At the r²SCAN level, a neutral In-on-Te antisite (site 3 of 5) in a sheet of InSb5Se4Te5 (30-atom cell) (remark: doubtful) shows an electron work function of 4.21 eV.